According to RPBE on r2SCAN geometries, Ta impurity in Nb2N (niobium nitride) (space group P-31m) (element-rich limits at μ_i = μ_i(pure element) or where a vacancy formation energy reaches zero, other compounds neglected) (remark: the same calculation in r2SCAN missed its lab check) has a Q (V_Nb mechanism, equilibrium, Nb-rich, from the most stable site) of 5.93 eV and an equilibrium activation energy for diffusion by the Nb vacancy mechanism, relative to its most stable site (N-rich limit) of 4.71 eV.